Task: estimate the r2SCAN+rVV10 result for C17H15ClN2O5 (space group No. 2).
Answer: ΔEf -0.17 eV/atom

Task: estimate the r2SCAN result for Ba2SrGa2Al3 (space group P63/mmc).
Answer: ΔEf -0.39 eV/atom

Task: estimate the r2SCAN result for CdBiAgF6 (space group No. 174).
Answer: ΔEf -2.26 eV/atom

Q: What does r2SCAN give for Ba2PdAu3Ga4 (space group P-4m2)?
A: The ΔEf is -0.65 eV/atom.

Task: estimate the r2SCAN result for UCu5Sn (space group P63/mmc).
Answer: ΔEf -0.10 eV/atom

Task: estimate the r2SCAN+rVV10 result for K2CuBr2Cl2 (space group Fmmm).
Answer: ΔEf -1.48 eV/atom

Task: estimate the r2SCAN result for AuPd6H3 (space group No. 1).
Answer: ΔEf -0.10 eV/atom

Q: What does r2SCAN give for Rh4Sr3Ge4 (space group No. 217)?
A: The ΔEf is -0.79 eV/atom.

Task: estimate the r2SCAN+rVV10 result for C25H28N2O12S2 (space group No. 1).
Answer: ΔEf -0.39 eV/atom

Q: What does r2SCAN give for CuCa2LiH6 (space group No. 225)?
A: The ΔEf is -0.45 eV/atom.

Q: What does r2SCAN give for Ag2CaGe2 (space group No. 139)?
A: The ΔEf is -0.32 eV/atom.

Q: What does r2SCAN give for Ni2CrB4 (space group No. 71)?
A: The ΔEf is -0.29 eV/atom.

Task: estimate the r2SCAN result for MoNb2B6 (space group No. 191).
Answer: ΔEf -0.60 eV/atom

Q: What does r2SCAN+rVV10 give for PbNa6I8 (space group No. 225)?
A: The ΔEf is -1.32 eV/atom.

Q: What does r2SCAN give for K2Ag3F8 (space group P4/mmm)?
A: The ΔEf is -1.85 eV/atom.

Q: What does r2SCAN give for BaCO3 (space group No. 12)?
A: The ΔEf is -2.42 eV/atom.
Experiment gives BaCO3 (witherite, Pnma) a formation enthalpy of -1219 kJ/mol (298 K).

Task: estimate the r2SCAN result for ZnScLa4 (space group No. 123).
Answer: ΔEf -0.08 eV/atom

Q: What does r2SCAN give for OsRuTlO6 (space group No. 46)?
A: The ΔEf is -1.06 eV/atom.

Task: estimate the r2SCAN+rVV10 result for C11H13Cl2N3OPt (space group P-1).
Answer: ΔEf -0.19 eV/atom

Q: What does r2SCAN+U give for MoFe4Sr5O15 (space group No. 12)?
A: The ΔEf is -2.40 eV/atom.

Q: What does r2SCAN give for SnZnIrCa (space group No. 38)?
A: The ΔEf is -0.50 eV/atom.

Task: estimate the r2SCAN+rVV10 result for NaK5Cl6 (space group No. 12).
Answer: ΔEf -2.25 eV/atom

Q: What does r2SCAN+U+rVV10 give for RbMn2PuCl8 (space group R32)?
A: The ΔEf is -1.90 eV/atom.

Q: What does r2SCAN give for HfZrGe2 (space group Pmc21)?
A: The ΔEf is -0.78 eV/atom.

Task: estimate the r2SCAN result for Cu3Sc (space group No. 166).
Answer: ΔEf -0.19 eV/atom

Task: estimate the r2SCAN+rVV10 result for DyTbTl2S4 (space group No. 10).
Answer: ΔEf -1.74 eV/atom

Task: estimate the r2SCAN result for La5Fe2 (space group C2/c).
Answer: ΔEf 0.18 eV/atom

Q: What does r2SCAN+U give for RbNiS2O6 (space group No. 148)?
A: The ΔEf is -1.43 eV/atom.

Task: estimate the r2SCAN result for ScMgSe2 (space group No. 166).
Answer: ΔEf -1.56 eV/atom

Q: What does r2SCAN give for Al3V4Y2N3 (space group No. 15)?
A: The ΔEf is -1.04 eV/atom.

Task: estimate the r2SCAN+U result for AmUO4 (space group No. 166).
Answer: ΔEf -3.57 eV/atom

Q: What does r2SCAN give for MnNiTe (space group No. 216)?
A: The ΔEf is -0.33 eV/atom.